{"formula": "Ag₂CeN₂", "sg": "P3̄m1, No. 164", "case": "+2.4% biaxial strain parallel to (0001)", "xc": "r2SCAN+D3(BJ)", "volume per atom [Å3/atom]": 15}
{"formula": "Hf3SnS5Se3", "sg": "P3m1", "xc": "r2SCAN+rVV10", "cell parameter a [Å]": 3.689, "unit-cell parameter c [Å]": 24.11, "D_calc [g/cm3]": 6.146, "average nearest-neighbor distance [Å]": 2.590}
{"formula": "ZrTi₃Ge₂", "sg": "Fmm2, No. 42", "case": "uniaxial [100] strain of +0.8%", "xc": "DFT (PBEsol)", "electronic DOS in a window of about ±0.2 eV centered on the Fermi energy [states/eV per atom]": 0.636, "elastic strain energy [meV/atom]": 0.757, "σ_uniaxial (tensile > 0) [GPa]": 1.599}
{"formula": "Be₃Hg₂Zn₃S₈", "sg": "P3m1, No. 156", "xc": "DFT (r2SCAN)", "CBM effective mass [m0]": 0.26}
{"formula": "Cs₄Sn₂Cl₄IBr₃", "sg": "Amm2, No. 38", "xc": "hybrid DFT (HSE06)", "remark": "doubtful: the k-mesh, or the interpolation on it, may be too coarse", "onset energy of strong light absorption (abs. coeff. 10/μm) [eV]": 2.443, "reflectivity at 589 nm [%]": 14.49, "index of refraction at 589 nm": 2.229, "extinction coefficient k at 589 nm": 0.017}
{"formula": "cubic Laves phase LaAl₂", "sg": "Fd3̄m, No. 227", "xc": "PBEsol+SOC", "electronic DOS in a window of about ±0.2 eV centered on the Fermi energy [states/eV per atom]": 0.639}
{"formula": "AgTeS₂", "sg": "Pmn2₁, No. 31", "case": "at 3 gigapascals", "xc": "vdW-DF-C09", "electronic DOS in a window of about ±0.2 eV centered on the Fermi energy [states/eV per atom]": 0.240}
{"formula": "Pd2SbTe3", "sg": "P-3m1", "xc": "SG4", "electronic DOS in a window of about ±0.4 eV centered on the Fermi energy [states/eV per atom]": 0.461}
{"formula": "LaPdIn₂Si", "sg": "I4mm, No. 107", "xc": "PET-OMat-S (machine-learned potential)", "E_form [eV per atom]": -0.6}
{"formula": "Sr₃Ta₂TiO₉", "sg": "P3̄m1, No. 164", "case": "uniaxial [112̄0] strain of -1.6%", "xc": "PBEsol+D3(BJ)-ATM", "electronic DOS in a window of about ±0.4 eV centered on the Fermi energy [states/eV per atom]": 0.212, "elastic strain energy [meV/atom]": 2.299, "σ_uniaxial (tensile > 0) [GPa]": -3.716}
{"formula": "Sr₄ZnCdSi₄O₂S₁₂", "sg": "P4̄, No. 81", "case": "uniaxial [100] strain of +2%", "xc": "hybrid DFT (HSE06)", "unit-cell parameter c [Å]": 6.189, "D_calc [g/cm3]": 3.135, "average nearest-neighbor distance [Å]": 2.182, "smallest first-neighbour distance of silicon [Å]": 1.672, "distance from Si to its farthest first-shell neighbor [Å]": 1.674, "strain averaged over the two transverse directions [%]": -0.540}
{"formula": "Cu2ZnO4", "sg": "Fd-3m", "xc": "v2-sregTM", "total magnetic moment per atom [Bohr magnetons per atom]": 0.6}
{"formula": "Pt₅Ge₂Si₃", "sg": "P2/m, No. 10", "case": "at 4.5 gigapascals", "xc": "DFT (r2SCAN)", "volume per atom [Å3/atom]": 16}
{"formula": "RhCo₆Pt", "sg": "P6̄m2, No. 187", "xc": "PET-OMat-S (machine-learned potential)", "shear modulus (VRH average) [GPa]": 85.40, "Young's modulus E in the Hill approximation [GPa]": 204.9, "second-order elastic constant C11 [GPa]": 223.4, "second-order elastic constant C12 [GPa]": 65.69, "second-order elastic constant C13 [GPa]": 42.71, "second-order elastic constant C33 [GPa]": 276.9}
{"formula": "CoCN2", "sg": "P63/mmc", "xc": "DFT (PBEsol)", "D_calc [g/cm3]": 4.814, "average nearest-neighbor distance [Å]": 1.430, "cell parameter a [Å]": 2.933, "unit-cell parameter c [Å]": 9.162, "mean distance d_avg of the 6 nearest atoms from the Co site [Å]": 1.992}
{"formula": "Ba₃Ag₃Cd₂InGe₆", "sg": "F222, No. 22", "xc": "TASK", "electronic DOS in a window of about ±0.4 eV centered on the Fermi energy [states/eV per atom]": 0.219}
{"formula": "CdAsI", "sg": "P2₁/m, No. 11", "xc": "r2SCAN+D3(BJ)", "electronic DOS in a window of about ±0.2 eV centered on the Fermi energy [states/eV per atom]": 0.178}
{"formula": "HfZrNbN₃", "sg": "P3m1, No. 156", "case": "lattice fixed to that of HfTiNbN₃", "xc": "WC", "electronic DOS in a window of about ±0.2 eV centered on the Fermi energy [states/eV per atom]": 0.315}
{"formula": "Nb₂SSi", "sg": "P6₃/mmc, No. 194", "xc": "DFT (PBEsol)", "electronic DOS in a window of about ±0.2 eV centered on the Fermi energy [states/eV per atom]": 0.450, "shear modulus (VRH average) [GPa]": 71.45, "Young's modulus E in the Hill approximation [GPa]": 188.9, "second-order elastic constant C11 [GPa]": 222.3, "second-order elastic constant C12 [GPa]": 124.0, "second-order elastic constant C13 [GPa]": 168.9}
{"formula": "SrAg3", "sg": "R-3m", "xc": "HSE12s", "volume per atom [Å3/atom]": 26}
{"formula": "Cd₂HgTe₃", "sg": "P3m1, No. 156", "xc": "DFT (r2SCAN)", "shear modulus (VRH average) [GPa]": 13.98, "Young's modulus E in the Hill approximation [GPa]": 37.60, "second-order elastic constant C11 [GPa]": 63.41, "second-order elastic constant C12 [GPa]": 31.31, "second-order elastic constant C13 [GPa]": 26.97}
{"formula": "Ta2Ir5RuGe4", "sg": "I4/mmm", "case": "+2.4% biaxial strain in the (001) plane", "xc": "DFT (r2SCAN)", "remark": "doubtful", "elastic strain energy [meV/atom]": 21.67}
{"formula": "Al₅SeP₄", "sg": "R3̄m, No. 166", "xc": "GAM", "electronic DOS in a window of about ±0.2 eV centered on the Fermi energy [states/eV per atom]": 0.138}
{"formula": "Hf₅Ag₃", "sg": "P4/mmm, No. 123", "case": "lattice fixed to that of Hf₅Pd₃", "xc": "DFT (r2SCAN)", "calculated band gap E_g [eV]": 0.0}